Relaxed structures from a DFT study of the Ga vacancy at the Ga core of the 30° Shockley partial in GaP (F-43m)

They can include metastable forms and reference structures, such as a clean host or a free molecule. Learned potentials proposed many of the starting structures, and made any amorphous part.

The defect in the perfect supercell (Ga287P288, charge +3), relaxed in r2SCAN:
575
Lattice="20.0321 -18.8864 0 20.0321 18.8864 0 0 0 15.4207" pbc="T T T"
P 20.034 -16.521 -0.001
Ga 22.264 -15.735 -0.001
P 15.582 -13.382 -0.001
P 22.262 -13.374 -0.001
Ga 17.808 -12.591 -0.001
P 11.131 -10.233 0
P 17.808 -10.232 -0.001
Ga 13.357 -9.445 0
P 13.356 -7.085 0
Ga 8.908 -6.298 0.001
Ga 15.581 -6.299 -0.001
P 8.904 -3.937 0
P 15.579 -3.937 0
P 35.6 -3.9 0.004
Ga 11.131 -3.154 0
Ga 17.803 -3.15 -0.001
Ga 4.463 -3.145 0.001
P 4.454 -0.785 0
P 11.128 -0.791 0
P 17.804 -0.788 0
P 37.839 -0.771 0
Ga 0.015 0.01 -0.001
Ga 6.682 -0.003 0
Ga 13.354 -0.013 0
Ga 20.028 -0.003 -0.001
P 6.676 2.361 0
P 13.354 2.355 0.001
P 20.032 2.36 0.001
Ga 8.902 3.133 -0.001
Ga 15.58 3.129 0.002
Ga 22.257 3.146 0
P 8.89 5.505 0
P 15.584 5.505 0.004
P 22.261 5.508 0.003
P 28.937 5.505 -0.001
Ga 11.114 6.241 -0.002
Ga 17.821 6.268 0.005
Ga 24.488 6.296 0.001
Ga 31.163 6.295 -0.001
P 17.834 8.638 0.009
P 11.093 8.657 0.004
P 24.487 8.656 0.002
Ga 13.359 8.979 0.017
Ga 20.064 9.44 0.005
Ga 26.716 9.442 0.001
P 20.038 11.802 0.004
P 26.712 11.802 0.002
Ga 22.277 12.597 0.003
Ga 16.022 12.743 0.016
P 22.263 14.954 0.001
Ga 17.853 15.773 -0.001
Ga 18.925 -15.733 1.928
P 18.923 -13.376 1.926
P 25.595 -13.378 1.927
Ga 14.47 -12.592 1.926
Ga 21.148 -12.588 1.926
P 14.47 -10.233 1.927
P 21.15 -10.228 1.925
P 27.818 -10.232 1.926
Ga 10.02 -9.445 1.928
Ga 16.695 -9.444 1.926
Ga 23.372 -9.44 1.923
P 10.017 -7.085 1.929
P 16.695 -7.084 1.926
P 23.385 -7.08 1.915
P 30.021 -7.103 1.911
Ga 12.244 -6.3 1.928
Ga 18.918 -6.295 1.925
Ga 25.606 -6.286 1.909
P 5.567 -3.935 1.929
P 12.242 -3.938 1.928
P 18.916 -3.934 1.926
P 25.589 -3.93 1.919
P 32.285 -3.901 1.911
Ga 7.795 -3.151 1.928
Ga 14.467 -3.154 1.927
Ga 21.137 -3.146 1.924
Ga 27.798 -3.13 1.928
P 1.116 -0.783 1.928
P 7.79 -0.789 1.928
P 14.467 -0.791 1.928
P 21.141 -0.785 1.927
P 27.817 -0.781 1.919
P 34.502 -0.781 1.927
Ga 3.346 0.003 1.928
Ga 10.017 -0.01 1.928
Ga 16.691 -0.008 1.928
Ga 23.363 0.004 1.925
Ga 30.044 -0.012 1.909
Ga 36.734 0.013 1.935
P 30.052 2.348 1.916
P 3.34 2.362 1.927
P 10.014 2.357 1.928
P 16.693 2.359 1.931
P 23.369 2.363 1.927
P 36.728 2.365 1.927
Ga 5.566 3.144 1.929
Ga 12.239 3.127 1.929
Ga 18.921 3.137 1.931
Ga 32.274 3.147 1.924
Ga 25.593 3.152 1.925
P 12.238 5.503 1.933
P 18.924 5.503 1.936
P 25.597 5.51 1.928
P 32.276 5.504 1.925
Ga 14.473 6.24 1.945
Ga 7.783 6.286 1.934
Ga 21.153 6.29 1.931
Ga 27.825 6.295 1.926
P 21.153 8.654 1.936
P 27.825 8.654 1.929
Ga 16.741 9.411 1.927
Ga 23.384 9.443 1.932
P 23.374 11.804 1.932
Ga 18.975 12.604 1.946
Ga 25.605 12.591 1.93
P 18.924 14.958 1.932
Ga 21.164 15.748 1.929
Ga 34.527 -3.126 1.971
P 14.494 8.653 1.982
Ga 10.006 9.412 1.972
P 16.706 11.781 1.982
Ga 32.059 -6.142 2.321
P 20.038 -7.081 3.849
P 26.695 -7.087 3.847
Ga 22.26 -6.292 3.845
P 22.253 -3.933 3.85
P 28.925 -3.927 3.846
Ga 24.471 -3.141 3.849
P 24.48 -0.784 3.85
P 31.162 -0.771 3.847
Ga 26.7 0.01 3.85
Ga 28.935 3.145 3.846
P 20.035 -16.521 3.856
Ga 22.262 -15.736 3.856
P 15.584 -13.375 3.854
P 22.258 -13.377 3.854
Ga 17.81 -12.588 3.854
Ga 24.481 -12.593 3.856
P 11.132 -10.233 3.855
P 17.81 -10.229 3.853
P 24.481 -10.231 3.853
Ga 13.358 -9.445 3.855
Ga 20.034 -9.441 3.852
Ga 26.699 -9.449 3.858
P 13.357 -7.085 3.855
Ga 8.906 -6.299 3.857
Ga 15.582 -6.298 3.854
Ga 28.894 -6.279 3.878
P 8.904 -3.938 3.856
P 15.58 -3.937 3.855
P 35.629 -3.915 3.879
Ga 11.13 -3.154 3.855
Ga 4.46 -3.147 3.856
Ga 17.802 -3.149 3.854
Ga 31.132 -3.113 3.878
P 4.452 -0.787 3.856
P 11.128 -0.791 3.856
P 17.803 -0.786 3.857
P 37.845 -0.777 3.858
Ga 0.012 0.01 3.858
Ga 6.68 -0.005 3.856
Ga 13.353 -0.011 3.856
Ga 20.028 -0.002 3.855
Ga 33.391 0.014 3.859
P 6.675 2.357 3.856
P 13.353 2.356 3.858
P 20.031 2.361 3.859
P 26.708 2.365 3.851
P 33.39 2.366 3.853
Ga 8.899 3.134 3.857
Ga 15.579 3.13 3.86
Ga 22.256 3.148 3.856
Ga 35.617 3.155 3.856
P 8.896 5.5 3.858
P 15.586 5.502 3.875
P 22.258 5.51 3.86
P 28.939 5.503 3.851
Ga 11.119 6.264 3.867
Ga 17.815 6.284 3.863
Ga 24.486 6.296 3.857
Ga 31.164 6.295 3.853
P 11.117 8.635 3.879
P 17.812 8.652 3.872
P 24.486 8.657 3.86
Ga 13.322 9.412 3.898
Ga 20.046 9.438 3.863
Ga 26.715 9.441 3.857
P 13.386 11.783 3.903
P 20.04 11.8 3.876
P 26.709 11.802 3.859
Ga 15.6 12.634 3.897
Ga 22.275 12.597 3.861
P 22.261 14.954 3.858
Ga 17.833 15.76 3.867
Ga 18.924 -15.732 5.783
P 18.921 -13.375 5.782
P 25.593 -13.381 5.783
Ga 14.471 -12.588 5.782
Ga 21.146 -12.589 5.782
P 14.472 -10.23 5.782
P 21.145 -10.229 5.781
P 27.813 -10.235 5.784
Ga 10.021 -9.446 5.783
Ga 16.697 -9.443 5.782
Ga 23.366 -9.443 5.781
Ga 30.025 -9.449 5.799
P 10.018 -7.086 5.784
P 16.698 -7.083 5.781
P 23.366 -7.083 5.777
P 30.042 -7.085 5.775
Ga 12.245 -6.299 5.783
Ga 18.923 -6.295 5.779
Ga 25.579 -6.287 5.779
Ga 32.251 -6.278 5.84
P 5.565 -3.936 5.784
P 12.242 -3.938 5.783
P 18.917 -3.935 5.781
P 25.588 -3.931 5.775
P 32.275 -3.927 5.775
Ga 7.794 -3.152 5.784
Ga 14.467 -3.153 5.783
Ga 21.138 -3.147 5.779
Ga 27.801 -3.132 5.777
Ga 34.498 -3.123 5.799
P 1.117 -0.783 5.784
P 7.79 -0.79 5.784
P 14.466 -0.789 5.784
P 21.143 -0.786 5.781
P 27.817 -0.779 5.775
P 34.503 -0.775 5.784
Ga 3.345 0.002 5.784
Ga 10.016 -0.01 5.784
Ga 16.69 -0.003 5.785
Ga 23.365 0.003 5.779
Ga 30.036 0.015 5.779
Ga 36.733 0.013 5.786
P 3.339 2.361 5.783
P 10.014 2.355 5.784
P 16.691 2.364 5.791
P 23.37 2.363 5.782
P 30.049 2.367 5.777
P 36.729 2.367 5.783
Ga 5.564 3.143 5.784
Ga 12.238 3.131 5.787
Ga 18.918 3.144 5.787
Ga 25.594 3.152 5.78
Ga 32.275 3.155 5.781
P 12.24 5.499 5.79
P 18.919 5.51 5.793
P 25.598 5.51 5.783
P 32.277 5.51 5.781
Ga 7.782 6.286 5.786
Ga 14.46 6.284 5.797
Ga 21.148 6.294 5.788
Ga 27.827 6.292 5.781
P 14.468 8.654 5.804
P 21.144 8.657 5.793
P 27.826 8.652 5.783
Ga 16.695 9.443 5.795
Ga 23.376 9.444 5.787
P 16.696 11.805 5.804
P 23.367 11.804 5.792
Ga 18.928 12.601 5.798
Ga 25.6 12.59 5.787
P 18.927 14.957 5.79
Ga 21.159 15.747 5.787
P 20.034 -16.522 7.71
Ga 22.261 -15.737 7.71
P 15.584 -13.375 7.71
P 22.257 -13.377 7.71
Ga 17.81 -12.587 7.71
Ga 24.48 -12.593 7.71
P 11.133 -10.232 7.711
P 17.81 -10.229 7.71
P 24.478 -10.232 7.709
Ga 13.358 -9.445 7.71
Ga 20.033 -9.442 7.71
Ga 26.694 -9.444 7.707
P 13.358 -7.085 7.71
P 20.035 -7.082 7.709
P 26.697 -7.083 7.701
Ga 8.907 -6.299 7.711
Ga 15.583 -6.298 7.709
Ga 22.256 -6.293 7.708
Ga 28.904 -6.281 7.687
P 8.904 -3.938 7.711
P 15.58 -3.937 7.71
P 22.252 -3.933 7.706
P 28.924 -3.926 7.696
P 35.617 -3.926 7.712
Ga 11.13 -3.153 7.711
Ga 17.803 -3.15 7.709
Ga 4.459 -3.147 7.712
Ga 24.468 -3.141 7.702
Ga 31.138 -3.122 7.687
P 4.452 -0.788 7.712
P 11.128 -0.79 7.711
P 17.805 -0.787 7.71
P 24.479 -0.783 7.706
P 31.159 -0.774 7.701
P 37.843 -0.779 7.71
Ga 0.008 0.008 7.711
Ga 6.679 -0.005 7.711
Ga 13.354 -0.009 7.712
Ga 20.029 -0.001 7.709
Ga 26.699 0.012 7.702
Ga 33.384 0.017 7.707
P 6.676 2.357 7.711
P 13.354 2.357 7.713
P 20.031 2.361 7.712
P 26.708 2.366 7.707
P 33.389 2.369 7.709
Ga 8.9 3.137 7.711
Ga 15.574 3.148 7.718
Ga 22.257 3.147 7.71
Ga 28.934 3.149 7.709
Ga 35.616 3.156 7.71
P 8.898 5.502 7.71
P 15.574 5.52 7.727
P 22.259 5.509 7.713
P 28.939 5.506 7.71
Ga 11.118 6.282 7.711
Ga 17.804 6.295 7.719
Ga 24.487 6.296 7.711
Ga 31.164 6.295 7.71
P 11.123 8.65 7.712
P 17.8 8.661 7.724
P 24.485 8.656 7.713
Ga 13.339 9.442 7.724
Ga 20.033 9.445 7.719
Ga 26.715 9.44 7.711
P 13.356 11.804 7.744
P 20.019 11.806 7.727
P 26.711 11.801 7.712
Ga 15.578 12.607 7.724
Ga 22.257 12.595 7.719
P 22.261 14.953 7.714
Ga 17.815 15.755 7.711
Ga 18.924 -15.733 9.637
P 18.922 -13.375 9.638
P 25.593 -13.38 9.637
Ga 14.47 -12.59 9.638
Ga 21.147 -12.589 9.638
P 14.471 -10.232 9.639
P 21.148 -10.229 9.639
P 27.813 -10.234 9.633
Ga 10.021 -9.445 9.638
Ga 16.696 -9.444 9.638
Ga 23.369 -9.441 9.637
Ga 30.025 -9.447 9.62
P 10.018 -7.085 9.638
P 16.696 -7.084 9.638
P 23.375 -7.081 9.638
P 30.027 -7.084 9.606
Ga 12.245 -6.299 9.638
Ga 18.919 -6.296 9.637
Ga 25.593 -6.287 9.632
Ga 32.216 -6.253 9.621
P 5.567 -3.936 9.639
P 12.242 -3.938 9.638
P 18.917 -3.935 9.636
P 25.584 -3.93 9.629
P 32.269 -3.913 9.606
Ga 7.795 -3.151 9.639
Ga 14.467 -3.154 9.638
Ga 21.138 -3.147 9.634
Ga 27.792 -3.126 9.61
Ga 34.496 -3.123 9.62
P 1.114 -0.784 9.639
P 7.791 -0.789 9.639
P 14.467 -0.79 9.638
P 21.142 -0.786 9.636
P 27.815 -0.776 9.629
P 34.501 -0.776 9.633
Ga 3.344 0.002 9.638
Ga 10.017 -0.007 9.638
Ga 16.691 -0.006 9.638
Ga 23.364 0.004 9.633
Ga 30.04 0.001 9.632
Ga 36.731 0.013 9.634
P 3.339 2.361 9.638
P 10.014 2.358 9.639
P 16.693 2.36 9.639
P 23.37 2.363 9.636
P 30.05 2.357 9.638
P 36.728 2.366 9.637
Ga 5.564 3.144 9.637
Ga 12.239 3.135 9.638
Ga 18.919 3.143 9.639
Ga 25.594 3.152 9.635
Ga 32.274 3.15 9.638
P 12.238 5.505 9.637
P 18.921 5.509 9.64
P 25.598 5.51 9.638
P 32.276 5.507 9.639
Ga 7.782 6.288 9.633
Ga 21.15 6.293 9.64
Ga 27.826 6.295 9.638
P 21.146 8.655 9.641
P 27.826 8.654 9.639
Ga 16.688 9.448 9.65
Ga 23.377 9.443 9.64
P 23.372 11.803 9.64
Ga 25.604 12.591 9.639
P 18.921 14.957 9.637
Ga 21.156 15.745 9.638
Ga 14.452 6.306 9.652
P 14.452 8.69 9.668
P 16.657 11.809 9.668
Ga 18.905 12.602 9.652
Ga 28.925 -6.255 11.506
P 28.907 -3.914 11.542
P 35.618 -3.917 11.549
Ga 31.121 -3.15 11.506
P 11.116 8.646 11.548
P 20.034 -16.522 11.565
Ga 22.262 -15.735 11.566
P 15.582 -13.38 11.566
P 22.261 -13.375 11.566
Ga 17.808 -12.591 11.566
Ga 24.484 -12.589 11.564
P 11.132 -10.233 11.566
P 17.809 -10.231 11.566
P 24.489 -10.227 11.566
Ga 13.358 -9.445 11.566
Ga 20.032 -9.443 11.565
Ga 26.707 -9.438 11.557
P 13.357 -7.085 11.566
P 20.034 -7.082 11.565
P 26.722 -7.078 11.566
Ga 8.908 -6.298 11.566
Ga 15.582 -6.299 11.565
Ga 22.256 -6.293 11.563
P 8.905 -3.937 11.566
P 15.58 -3.937 11.565
P 22.252 -3.933 11.562
Ga 11.131 -3.154 11.566
Ga 17.803 -3.15 11.564
Ga 4.462 -3.146 11.566
Ga 24.469 -3.139 11.557
P 4.453 -0.786 11.566
P 11.129 -0.791 11.565
P 17.805 -0.788 11.565
P 24.478 -0.783 11.561
P 31.162 -0.799 11.567
P 37.84 -0.78 11.563
Ga 0.009 0.009 11.565
Ga 6.681 -0.003 11.566
Ga 13.354 -0.011 11.566
Ga 20.029 -0.002 11.563
Ga 26.697 0.01 11.557
Ga 33.383 0.003 11.558
P 6.677 2.36 11.565
P 13.354 2.356 11.565
P 20.032 2.36 11.565
P 26.707 2.365 11.563
P 33.387 2.356 11.566
Ga 8.9 3.138 11.565
Ga 15.579 3.132 11.566
Ga 22.257 3.147 11.564
Ga 28.933 3.148 11.563
Ga 35.614 3.15 11.564
P 8.899 5.507 11.562
P 15.586 5.505 11.559
P 22.26 5.508 11.566
P 28.938 5.506 11.566
Ga 11.119 6.272 11.558
Ga 17.816 6.286 11.57
Ga 24.488 6.296 11.566
Ga 31.163 6.295 11.566
P 17.809 8.655 11.569
P 24.487 8.656 11.566
Ga 20.045 9.438 11.57
Ga 26.716 9.442 11.566
Ga 13.304 9.464 11.584
P 20.038 11.8 11.559
P 26.712 11.802 11.566
P 13.25 11.879 11.633
Ga 15.545 12.634 11.584
Ga 22.274 12.597 11.567
P 22.262 14.954 11.565
Ga 17.826 15.757 11.559
P 30.153 -7.006 13.43
P 32.238 -4.056 13.43
Ga 18.917 -15.743 13.492
P 18.918 -13.383 13.493
P 25.608 -13.363 13.492
Ga 14.469 -12.591 13.493
Ga 21.145 -12.592 13.492
P 14.47 -10.233 13.493
P 21.147 -10.231 13.492
P 27.848 -10.194 13.49
Ga 10.02 -9.445 13.493
Ga 16.695 -9.444 13.493
Ga 23.37 -9.442 13.491
P 10.018 -7.085 13.494
P 16.695 -7.084 13.493
P 23.376 -7.081 13.49
Ga 12.244 -6.3 13.493
Ga 18.918 -6.296 13.492
Ga 25.592 -6.286 13.483
P 32.302 -6.314 13.549
P 5.567 -3.935 13.494
P 12.242 -3.938 13.493
P 18.916 -3.935 13.492
P 25.585 -3.93 13.486
Ga 7.796 -3.151 13.493
Ga 14.467 -3.154 13.493
Ga 34.49 -3.18 13.459
Ga 21.138 -3.146 13.49
Ga 27.793 -3.127 13.474
P 1.118 -0.78 13.492
P 7.791 -0.789 13.493
P 14.467 -0.79 13.493
P 21.141 -0.786 13.491
P 27.814 -0.778 13.486
P 34.476 -0.821 13.49
Ga 3.349 0.007 13.493
Ga 10.017 -0.01 13.493
Ga 16.691 -0.008 13.493
Ga 23.363 0.004 13.489
Ga 30.038 0.001 13.483
Ga 36.717 -0.011 13.486
P 36.718 2.348 13.492
P 3.345 2.368 13.493
P 10.014 2.357 13.492
P 16.694 2.359 13.494
P 23.369 2.363 13.492
P 30.05 2.355 13.491
Ga 12.24 3.125 13.493
Ga 18.921 3.137 13.493
Ga 32.273 3.148 13.492
Ga 5.572 3.155 13.492
Ga 25.593 3.152 13.491
P 12.238 5.502 13.489
P 18.925 5.503 13.494
P 25.597 5.51 13.493
P 32.276 5.505 13.493
Ga 14.471 6.242 13.485
Ga 7.801 6.31 13.486
Ga 21.154 6.29 13.495
Ga 27.825 6.295 13.493
P 14.488 8.658 13.47
P 21.153 8.653 13.495
P 27.825 8.654 13.494
Ga 16.737 9.413 13.516
Ga 23.384 9.443 13.494
Ga 10.045 9.465 13.459
P 16.7 11.785 13.469
P 23.374 11.804 13.495
Ga 18.973 12.607 13.485
Ga 25.606 12.591 13.494
P 18.926 14.959 13.489
Ga 21.166 15.75 13.493
Ga 24.487 -12.588 15.419
P 24.493 -10.225 15.417
Ga 20.032 -9.443 15.419
Ga 26.712 -9.438 15.416
P 20.034 -7.082 15.419
P 26.746 -7.078 15.394
Ga 22.256 -6.292 15.416
Ga 28.957 -6.254 15.39
P 22.253 -3.933 15.417
P 28.913 -3.918 15.409
Ga 31.13 -3.181 15.39
Ga 24.469 -3.139 15.414
P 24.477 -0.782 15.417
P 31.171 -0.822 15.395
Ga 26.696 0.01 15.415
Ga 33.385 -0.002 15.416
P 26.707 2.365 15.418
P 33.387 2.352 15.417
Ga 28.933 3.148 15.417
Ga 35.614 3.147 15.419
